First-principles data

Q: What does r²SCAN give for Sr₃Zr₂O₇ (111) (space group #63)?
A: The specific surface energy is 1.15 J/m^2.

Q: What does r²SCAN give for LaNiCuSn₂ (111) (space group #129) (treated as non-magnetic)?
A: The specific surface energy is 1.14 J/m^2.

Task: estimate the r²SCAN result for Zn₂Sn₂AsP₃ (100) (space group #5) (remark: may be polar).
Answer: specific surface energy 1.00 J/m^2

Q: What does r²SCAN+rVV10 give for chalcopyrite cadmium silicon diarsenide (101) (space group #122)?
A: The specific surface energy is 0.90 J/m^2.